Sc5Ru4Au (#123); PBEsol (remark: without LO-TO splitting); maximum zone-center phonon frequency (no LO-TO splitting) 317 cm⁻¹
SrNiCu2 (#166); PBEsol (remark: without LO-TO splitting); maximum zone-center phonon frequency (no LO-TO splitting) 258 cm⁻¹
W6Mo (#12); EAM (force field) (remark: without LO-TO splitting); maximum zone-center phonon frequency (no LO-TO splitting) 255 cm⁻¹
CsFeGaF6 (#149); PBEsol (remark: without LO-TO splitting); maximum zone-center phonon frequency (no LO-TO splitting) 492 cm⁻¹
V2Ir3Al (P4/mmm); SevenNet-0 (machine-learned potential) (remark: without LO-TO splitting); maximum zone-center phonon frequency (no LO-TO splitting) 380 cm⁻¹
Hf3ZnGa3 (C2/m); PBEsol (remark: without LO-TO splitting); maximum zone-center phonon frequency (no LO-TO splitting) 263 cm⁻¹
In2Ga2AlAs5 (#119); PET-OMAD-S (machine-learned potential) (remark: without LO-TO splitting); maximum zone-center phonon frequency (no LO-TO splitting) 355 cm⁻¹
CaIn2Ir4Sn4 (I-42m); SevenNet-l3i5 (machine-learned potential) (remark: without LO-TO splitting); maximum zone-center phonon frequency (no LO-TO splitting) 216 cm⁻¹
LaMnSbO6 (#149); SevenNet-l3i5 (machine-learned potential) (remark: without LO-TO splitting); maximum zone-center phonon frequency (no LO-TO splitting) 641 cm⁻¹
Rb2H2Te (#15); PET-OMAD-S (machine-learned potential) (remark: without LO-TO splitting); maximum zone-center phonon frequency (no LO-TO splitting) 4078 cm⁻¹
NbSi2C3 (#44); PET-OMat-S (machine-learned potential) (remark: without LO-TO splitting); maximum zone-center phonon frequency (no LO-TO splitting) 750 cm⁻¹
BiAs3S6 (#11); rVV10 (remark: without LO-TO splitting); maximum zone-center phonon frequency (no LO-TO splitting) 332 cm⁻¹
CaPt4Ge2 (#136); MACE-MPA-0 (machine-learned potential) (remark: without LO-TO splitting); maximum zone-center phonon frequency (no LO-TO splitting) 221 cm⁻¹
AuCu3Al2 (#141); EAM (force field) (remark: without LO-TO splitting); maximum zone-center phonon frequency (no LO-TO splitting) 281 cm⁻¹
WMo2Cr (#99); PBEsol (remark: without LO-TO splitting); maximum zone-center phonon frequency (no LO-TO splitting) 289 cm⁻¹
CaNi2SiAs (#107); PET-OMat-S (machine-learned potential) (remark: without LO-TO splitting); maximum zone-center phonon frequency (no LO-TO splitting) 339 cm⁻¹
CaPdZnGa (#160); PBEsol (remark: without LO-TO splitting); maximum zone-center phonon frequency (no LO-TO splitting) 221 cm⁻¹
TaPt (#123); MACE-MPA-0 (machine-learned potential) (remark: without LO-TO splitting); maximum zone-center phonon frequency (no LO-TO splitting) 158 cm⁻¹
MnFe3CoNi (#99); MEAM (force field) (remark: without LO-TO splitting); maximum zone-center phonon frequency (no LO-TO splitting) 267 cm⁻¹
Ti2CoCu (#225); EAM (force field) (remark: without LO-TO splitting); maximum zone-center phonon frequency (no LO-TO splitting) 261 cm⁻¹
IrPt4Pd3 (#139); PET-OMat-S (machine-learned potential) (remark: without LO-TO splitting); maximum zone-center phonon frequency (no LO-TO splitting) 202 cm⁻¹
Fe2CoPtB2 (Fmm2); PBEsol (remark: without LO-TO splitting); maximum zone-center phonon frequency (no LO-TO splitting) 524 cm⁻¹
Na2CrO4 (I-42m); PET-OMat-S (machine-learned potential) (remark: without LO-TO splitting); maximum zone-center phonon frequency (no LO-TO splitting) 882 cm⁻¹
AuSn4Sb3 (#31); PBEsol (remark: without LO-TO splitting); maximum zone-center phonon frequency (no LO-TO splitting) 175 cm⁻¹